{"compound": "vapor-phase conversion of RhF6 and SiH(CH3)3 into RhHF5 and SiF(CH3)3 by exchange of ligands", "method": "ωB97M-V//ωB97X-D3(BJ)", "remark": "not checked against measurements; a species has a lower, rearranged form", "Δ_rH(298 K) [kJ/mol]": -229.0, "Gibbs free energy change for the reaction at 100 °C and 1 bar [kJ/mol]": -244.6, "Gibbs free energy change for the reaction at 200 °C and 1 bar [kJ/mol]": -248.5, "Gibbs free energy change for the reaction at 300 °C and 1 bar [kJ/mol]": -252.3, "Gibbs free energy change for the reaction at 400 °C and 1 bar [kJ/mol]": -256.1}
{"compound": "gas-phase ligand exchange Hf(N(CH3)2)4 + Zn(C2H5)2 → Hf(N(CH3)2)3(C2H5) + Zn(N(CH3)2)(C2H5)", "method": "ωB97M-V//ωB97X-D3(BJ)", "remark": "not checked against measurements", "Δ_rH(298 K) [kJ/mol]": 70.5, "Gibbs free energy change for the reaction at 100 °C and 1 bar [kJ/mol]": 65.6, "Gibbs free energy change for the reaction at 200 °C and 1 bar [kJ/mol]": 63.9, "Gibbs free energy change for the reaction at 300 °C and 1 bar [kJ/mol]": 62.0, "Gibbs free energy change for the reaction at 400 °C and 1 bar [kJ/mol]": 60.1}
{"compound": "the gas-phase protolysis Co(CH2CHCH2)(CO)3 + (CH3)2NNH2 → Co(CH3N(CH3)NH)(CO)3 + CH3CHCH2", "method": "ωB97M-V//ωB97X-D3(BJ)", "remark": "this method missed its lab check on transition metals' reaction enthalpies", "Δ_rH(298 K) [kJ/mol]": 23.9, "Gibbs free energy change for the reaction at 100 °C and 1 bar [kJ/mol]": 21.3, "Gibbs free energy change for the reaction at 200 °C and 1 bar [kJ/mol]": 21.0, "Gibbs free energy change for the reaction at 300 °C and 1 bar [kJ/mol]": 20.8, "Gibbs free energy change for the reaction at 400 °C and 1 bar [kJ/mol]": 20.7}
{"compound": "vapor-phase conversion of SnH(CH3)3 and AlH3 into SnH2(CH3)2 and AlH2(CH3) by exchange of ligands", "method": "r2SCAN-D4//ωB97X-D3(BJ)", "remark": "not checked against measurements", "Δ_rH(298 K) [kJ/mol]": -24.0}
{"compound": "the gas-phase ligand exchange RuOF4 + SiCl4 → RuOClF3 + SiCl3F", "method": "CCSD(T)//ωB97X-D3(BJ)", "remark": "not checked against measurements", "Δ_rH(298 K) [kJ/mol]": -101.2}
{"compound": "gas-phase oxidative addition TaHCp2 + SiH4 → TaH2(SiH3)Cp2", "method": "ωB97M-V//ωB97X-D3(BJ)", "remark": "this method missed its lab check on transition metals' reaction enthalpies; strong spin-orbit coupling is left out", "Δ_rH(298 K) [kJ/mol]": -143.0, "Gibbs free energy change for the reaction at 100 °C and 1 bar [kJ/mol]": -81.7, "Gibbs free energy change for the reaction at 200 °C and 1 bar [kJ/mol]": -64.8, "Gibbs free energy change for the reaction at 300 °C and 1 bar [kJ/mol]": -48.0, "Gibbs free energy change for the reaction at 400 °C and 1 bar [kJ/mol]": -31.3}
{"compound": "vapor-phase conversion of SiH2ClCH3 and BH3 into SiH3Cl and BH2CH3 by exchange of ligands", "method": "ωB97M-V//ωB97X-D3(BJ)", "remark": "not checked against measurements", "Δ_rH(298 K) [kJ/mol]": -3.7, "Gibbs free energy change for the reaction at 100 °C and 1 bar [kJ/mol]": -8.3, "Gibbs free energy change for the reaction at 200 °C and 1 bar [kJ/mol]": -9.4, "Gibbs free energy change for the reaction at 300 °C and 1 bar [kJ/mol]": -10.5, "Gibbs free energy change for the reaction at 400 °C and 1 bar [kJ/mol]": -11.5}
{"compound": "gas-phase reaction of IrCl(CO)3 with Al(N(CH3)2)3 giving Ir(N(CH3)2)(CO)3 and Al(N(CH3)2)2Cl by ligand exchange", "method": "PBE0-D3(BJ)//ωB97X-D3(BJ)", "remark": "not checked against measurements", "Δ_rH(298 K) [kJ/mol]": 5.0}
{"compound": "vapor-phase conversion of SiHCl3 and SiF4 into SiHCl2F and SiClF3 by exchange of ligands", "method": "PW6B95-D3(BJ)//ωB97X-D3(BJ)", "remark": "not checked against measurements", "Δ_rH(298 K) [kJ/mol]": 5.5}
{"compound": "vapor-phase conversion of MoI4 and SiH2Cl2 into MoHI3 and SiHCl2I by exchange of ligands", "method": "CCSD(T)//ωB97X-D3(BJ)", "remark": "not checked against measurements", "Δ_rH(298 K) [kJ/mol]": 58.9}
{"compound": "gas-phase reaction HfH2(CH3O)2 + H2 → HfH3(CH3O) + CH3OH", "method": "CCSD(T)//ωB97X-D3(BJ)", "remark": "the same calculation in ωB97M-V missed its lab check on transition metals' reaction enthalpies", "Δ_rH(298 K) [kJ/mol]": 203.5}
{"compound": "the gas-phase reaction Al(CH3CH(CH3)O)(CH3)2 + SiF(OSiH3)3 → Al(CH3CH(CH3)O)(CH3)F + Si(CH3)(OSiH3)3", "system": "second reactant: a molecular model of a fluoride; surface modeled: silica", "method": "ωB97M-V//ωB97X-D3(BJ)", "remark": "not checked against measurements", "Δ_rH(298 K) [kJ/mol]": -48.2, "Gibbs free energy change for the reaction at 100 °C and 1 bar [kJ/mol]": -38.6, "Gibbs free energy change for the reaction at 200 °C and 1 bar [kJ/mol]": -36.5, "Gibbs free energy change for the reaction at 300 °C and 1 bar [kJ/mol]": -34.6, "Gibbs free energy change for the reaction at 400 °C and 1 bar [kJ/mol]": -32.7}
{"compound": "gas-phase reaction RuF5 + H2O2 → Ru(OOH)F4 + HF", "method": "PW6B95-D3(BJ)//ωB97X-D3(BJ)", "remark": "the same calculation in ωB97M-V missed its lab check on transition metals' reaction enthalpies", "Δ_rH(298 K) [kJ/mol]": -63.9}
{"compound": "the gas-phase reaction CH2CCHCHCHCCH → CH2CCHCCCCH + H2", "method": "r2SCAN+rVV10//PBE0-D3(BJ)", "remark": "not checked against measurements", "Δ_rH(298 K) [kJ/mol]": 178.7}
{"compound": "the gas-phase protolysis Al(CH3CH(CH3)O)(CH3)2 + N2H4 → Al(CH3CH(CH3)O)(NH2NH)(CH3) + CH4", "method": "PW6B95-D3(BJ)//ωB97X-D3(BJ)", "Δ_rH(298 K) [kJ/mol]": -97.1}
{"compound": "gas-phase ligand transfer Ru(CH2CHCH2)2(1,5-cod) + SiH2Cl2 → Ru(CH2CHCH2)(1,5-cod)Cl + SiH2ClCH2CHCH2", "system": "cod: 1,5-cyclooctadiene", "method": "r2SCAN-D4//ωB97X-D3(BJ)", "remark": "not checked against measurements", "Δ_rH(298 K) [kJ/mol]": 70.9}
{"compound": "the gas-phase protolysis SiH(N(CH3)2)3 + HCOOH → SiH(N(CH3)2)2(OCHO) + HN(CH3)2", "method": "r2SCAN-D4//ωB97X-D3(BJ)", "Δ_rH(298 K) [kJ/mol]": -42.4}
{"compound": "the gas-phase protolysis InCp + CH3SH → In(CH3S) + CpH", "method": "PBE0-D3(BJ)//ωB97X-D3(BJ)", "Δ_rH(298 K) [kJ/mol]": 46.5}
{"compound": "gas-phase abstraction Rh(EtCp)(chd) + H → Rh(cyclo[CH2CHCHCHCHCH])(EtCp) + H2", "system": "chd: 1,3-cyclohexadiene", "method": "ωB97M-V//ωB97X-D3(BJ)", "remark": "this method missed its lab check on transition metals' reaction enthalpies", "Δ_rH(298 K) [kJ/mol]": -94.1, "Gibbs free energy change for the reaction at 100 °C and 1 bar [kJ/mol]": -104.4, "Gibbs free energy change for the reaction at 200 °C and 1 bar [kJ/mol]": -107.3, "Gibbs free energy change for the reaction at 300 °C and 1 bar [kJ/mol]": -110.2, "Gibbs free energy change for the reaction at 400 °C and 1 bar [kJ/mol]": -113.1}
{"compound": "vapor-phase conversion of SnCl2 and Ga(CH3)3 into Sn(CH3)Cl and Ga(CH3)2Cl by exchange of ligands", "method": "CCSD(T)//ωB97X-D3(BJ)", "remark": "not checked against measurements", "Δ_rH(298 K) [kJ/mol]": 5.2}
{"compound": "the gas-phase reaction IrBr3 + NH3 → IrBr2(NH2) + HBr", "method": "CCSD(T)//PBE0-D3(BJ)", "remark": "not checked against measurements; a ground state's spin is unsure; the program warned about an electronic state", "ΔH_rxn at 298 K [kJ/mol]": 7.5}
{"compound": "gas-phase reaction MoCp2 + cyclo[NHSiH2NHSiH2] → MoH(cyclo[NSiH2NHSiH2])Cp2", "system": "second reactant: a molecular model of a silazane ring of two Si; surface modeled: silicon nitride", "method": "PW6B95-D3(BJ)//ωB97X-D3(BJ)", "remark": "not checked against measurements; a structure keeps a stray imaginary mode", "Δ_rH(298 K) [kJ/mol]": -91.7}
{"compound": "the gas-phase protolysis Pt(CH3)2(cod) + (CH3)3CNH2 → Pt((CH3)3CNH)(CH3)(cod) + CH4", "system": "cod: 1,5-cyclooctadiene", "method": "ωB97M-V//ωB97X-D3(BJ)", "remark": "this method missed its lab check on transition metals' reaction enthalpies", "Δ_rH(298 K) [kJ/mol]": -0.3, "Gibbs free energy change for the reaction at 100 °C and 1 bar [kJ/mol]": 18.3, "Gibbs free energy change for the reaction at 200 °C and 1 bar [kJ/mol]": 24.0, "Gibbs free energy change for the reaction at 300 °C and 1 bar [kJ/mol]": 29.8, "Gibbs free energy change for the reaction at 400 °C and 1 bar [kJ/mol]": 35.8}
{"compound": "gas-phase OA reaction Ir(C2H4)(acac) + CH4 ⟶ IrH(C2H4)(acac)(CH3)", "system": "acac: acetylacetonate", "method": "ωB97M-V//ωB97X-D3(BJ)", "remark": "this method missed its lab check on transition metals' reaction enthalpies", "Δ_rH(298 K) [kJ/mol]": -91.6, "Gibbs free energy change for the reaction at 100 °C and 1 bar [kJ/mol]": -42.3, "Gibbs free energy change for the reaction at 200 °C and 1 bar [kJ/mol]": -29.0, "Gibbs free energy change for the reaction at 300 °C and 1 bar [kJ/mol]": -16.0, "Gibbs free energy change for the reaction at 400 °C and 1 bar [kJ/mol]": -3.2}